DFT results

We ran PBE0 on GeS2 (Fdd2) (+4.5% shear strain between [001] and [010]) and found that its calculated band gap is 4.3 eV. Experimentally, unstrained GeS2 (phase not stated) has a band gap of 3.4 eV.
When La2CdCuSi2 (#187) is calculated with PBEsol (remark: without LO-TO splitting), the highest zone-center phonon frequency is 335 cm-1.
We ran r2SCAN+rVV10 on CdNiC2O6 (#148) (-1% equibiaxial strain in (0001)) and found that its volume is 10 Å³/atom.
We ran PBEsol on BiScF6 (#148) and found that its shear modulus (Hill average) is 14.08 GPa, its Young's modulus (Hill average) is 26.26 GPa, its elastic constant C11 is 26.31 GPa, its elastic constant C12 is -13.80 GPa and its elastic constant C13 is 5.81 GPa.
When AlGa3O4F4 (#156) is calculated with r2SCAN+D3(BJ), the lowest optical phonon at the zone centre (negative if imaginary) is 94.85 cm⁻¹, the mean electronic relative permittivity is 2.770, the long-wavelength refractive index (mean over directions) is 1.664 and the birefringence (extraordinary less ordinary index) is -0.052.
When InGa3BAs5 (#160) is calculated with MACE-MPA-0 (machine-learned potential), the volume is 23 Å³/atom.
When LuBiO3 (#148) is calculated with SCAN0, the calculated band gap is 4.6 eV.
When CsRb2NbSe3Te (Cm) (+1% uniaxial strain along [010]) is calculated with r2SCAN (remark: without LO-TO splitting), the highest zone-center phonon frequency is 319 cm-1.
We ran r2SCAN on In3Al2AsSb4 (#160) (at p = 4.5 GPa) and found that its change in volume is -7.271 %.
We ran HSE06 on ZrAgCu4 (#216) and found that its calculated band gap is 0.0 eV.
When Ti2TaAl (#225) is calculated with MS-B86bl, the formation energy is -0.2 eV/atom.
We ran r2SCAN on LaBiAl2O6 (Imm2) (-1.5% uniaxial strain along [100]) and found that its lowest optical phonon at the zone centre (negative if imaginary) is 55.64 cm⁻¹.